Simulation summary

orthorhombic Ac3GeS2 [Immm, #71] was studied in r²SCAN, where its bulk modulus B0 equals 65 GPa.
Within r²SCAN, triclinic Ga2Nd2O7Sr [P1, #1] is found to have a ρ of 6.97 g/cm3 and a ΔE vs. competing phases of 32 meV per atom.